DFT results

With r2SCAN, we obtain for AgSnF8 [P2/c] a maximum atomic magnetic moment μ_max of 0.39 Bohr magnetons, a saturation magnetic polarisation Js of 0.00 T and an E(lowest non-FM order) − E(FM) of -2.9 meV per magnetic atom.

Calculations on CsAgF5 (cesium silver fluoride) [P4/nmm] with r2SCAN+rVV10 yield a maximum atomic magnetic moment μ_max of 0.14 Bohr magnetons, a saturation magnetic polarisation Js of 0.00 T and an E(lowest non-FM order) − E(FM) of -8 meV per magnetic atom.

With r2SCANh, we obtain for Ag3F8 (silver fluoride) [P-1] a maximum atomic magnetic moment μ_max of 0.60 Bohr magnetons and a saturation magnetic polarisation Js of 0.00 T.

Calculations on TiTe (titanium telluride) [P4/nmm] with r2SCAN (remark: the magnetic order is undecided) yield a maximum atomic magnetic moment μ_max of 1.50 Bohr magnetons, a saturation magnetic polarisation Js of 0.38 T, a Fermi-level spin polarization magnitude of 90 % and an E(lowest non-FM order) − E(FM) of 2 meV per magnetic atom.

Calculations on CrLiP2Se6 [C2] with r2SCAN+rVV10 (remark: the magnetic order is undecided) yield a maximum atomic magnetic moment μ_max of 2.88 Bohr magnetons, a saturation magnetic polarisation Js of 0.15 T and an E(lowest non-FM order) − E(FM) of 0.0 meV per magnetic atom.

Calculations on Sr2BiI2 (strontium bismuth iodide) [R-3m] with r2SCAN+D3 yield a maximum atomic magnetic moment μ_max of 0.16 Bohr magnetons, a saturation magnetic polarisation Js of 0.02 T, a Fermi-level spin polarization magnitude of 3 % and an E(lowest non-FM order) − E(FM) of 1 meV per magnetic atom.

Calculations on TlVCl3 [P63/mmc] with r2SCANh yield a maximum atomic magnetic moment μ_max of 2.42 Bohr magnetons, a saturation magnetic polarisation Js of 0.00 T and an E(lowest non-FM order) − E(FM) of -131 meV per magnetic atom.

Calculations on FeSbO4 [I41md] with r2SCANh yield a maximum atomic magnetic moment μ_max of 3.99 Bohr magnetons, a saturation magnetic polarisation Js of 0.00 T and an E(lowest non-FM order) − E(FM) of -108 meV per magnetic atom.

With r2SCAN+U, we obtain for FeHfB2O6 [P-1] (remark: the magnetic order is undecided) a maximum atomic magnetic moment μ_max of 3.52 Bohr magnetons, a saturation magnetic polarisation Js of 0.00 T and an E(lowest non-FM order) − E(FM) of -0.5 meV per magnetic atom.

With r2SCAN, we obtain for CoMnS2 (cobalt manganese sulfide) [Pmc21] a maximum atomic magnetic moment μ_max of 4.08 Bohr magnetons, a saturation magnetic polarisation Js of 0.30 T and an E(lowest non-FM order) − E(FM) of -215 meV per magnetic atom.

Calculations on intermetallic HfBe2 [P63/mmc] with r2SCAN yield a maximum atomic magnetic moment μ_max of 0.27 Bohr magnetons, a saturation magnetic polarisation Js of 0.00 T, a Fermi-level spin polarization magnitude of 0.0 % and an E(lowest non-FM order) − E(FM) of -14 meV per magnetic atom.

Calculations on MnBr2 (manganese bromide) [P-1] with r2SCAN+U yield a maximum atomic magnetic moment μ_max of 4.53 Bohr magnetons, a saturation magnetic polarisation Js of 0.22 T and an E(lowest non-FM order) − E(FM) of -19 meV per magnetic atom. As measured, MnBr2 (CdI2 type, P-3m1) has an ordered moment of 5 μB (for Mn).

With r2SCAN, we obtain for intermetallic Ti3Sn [Pm-3n] a maximum atomic magnetic moment μ_max of 0.84 Bohr magnetons, a saturation magnetic polarisation Js of 0.56 T, a Fermi-level spin polarization magnitude of 2 % and an E(lowest non-FM order) − E(FM) of 19 meV per magnetic atom.

With r2SCAN+U, we obtain for NaCaFeF6 [P312] a maximum atomic magnetic moment μ_max of 4.13 Bohr magnetons, a saturation magnetic polarisation Js of 0.00 T and an E(lowest non-FM order) − E(FM) of -1 meV per magnetic atom.

With r2SCAN+U, we obtain for Mn7SiO16 [P2/c] (remark: the magnetic order is undecided) a maximum atomic magnetic moment μ_max of 2.55 Bohr magnetons, a saturation magnetic polarisation Js of 0.16 T and an E(lowest non-FM order) − E(FM) of -9 meV per magnetic atom.

With PBE, we obtain for WMn2B4 (tungsten manganese boride) [Immm] a maximum atomic magnetic moment μ_max of 1.67 Bohr magnetons, a saturation magnetic polarisation Js of 0.67 T, a Fermi-level spin polarization magnitude of 40 % and an E(lowest non-FM order) − E(FM) of 29 meV per magnetic atom.

With r2SCAN+U+rVV10, we obtain for LiMnRuBr6 (lithium manganese ruthenium bromide) [C2] (remark: the magnetic order is undecided) a maximum atomic magnetic moment μ_max of 4.52 Bohr magnetons, a saturation magnetic polarisation Js of 0.00 T and an E(lowest non-FM order) − E(FM) of 0.0 meV per magnetic atom.

Calculations on intermetallic Lu2NpSc2Pt5 [Cmcm] with r2SCAN yield a maximum atomic magnetic moment μ_max of 3.50 Bohr magnetons and an E(lowest non-FM order) − E(FM) of -21 meV per magnetic atom.

Calculations on MnF3 (manganese fluoride) [C2/c] with PBE+U yield a maximum atomic magnetic moment μ_max of 3.32 Bohr magnetons, a saturation magnetic polarisation Js of 0.84 T and an E(lowest non-FM order) − E(FM) of 10 meV per magnetic atom. Experimentally, MnF3 (C2/c) has an ordered moment of 4 μB (monoclinic, for Mn, 4.2 K).

With r2SCAN+U, we obtain for Cs5K2Fe2F11 (cesium potassium iron fluoride) [I4mm] a maximum atomic magnetic moment μ_max of 3.44 Bohr magnetons, a saturation magnetic polarisation Js of 0.00 T and an E(lowest non-FM order) − E(FM) of -33 meV per magnetic atom.

Calculations on Ti4TaSi3 (titanium tantalum silicide) [I4/mcm] with r2SCAN yield a maximum atomic magnetic moment μ_max of 0.17 Bohr magnetons, a saturation magnetic polarisation Js of 0.09 T, a Fermi-level spin polarization magnitude of 6 % and an E(lowest non-FM order) − E(FM) of 1 meV per magnetic atom.

With r2SCAN, we obtain for NaMnSi2O6 [C2/c] a maximum atomic magnetic moment μ_max of 3.27 Bohr magnetons, a saturation magnetic polarisation Js of 0.44 T and an E(lowest non-FM order) − E(FM) of 1 meV per magnetic atom.

With r2SCAN+U, we obtain for Cs2Ra2V3F12 (cesium radium vanadium fluoride) [R-3] (remark: the magnetic order is undecided) a maximum atomic magnetic moment μ_max of 2.21 Bohr magnetons, a saturation magnetic polarisation Js of 0.11 T and an E(lowest non-FM order) − E(FM) of -101 meV per magnetic atom.

With r2SCAN+U, we obtain for Fe2OCl2 [Fddd] a maximum atomic magnetic moment μ_max of 3.35 Bohr magnetons, a saturation magnetic polarisation Js of 0.00 T and an E(lowest non-FM order) − E(FM) of -49.8 meV per magnetic atom.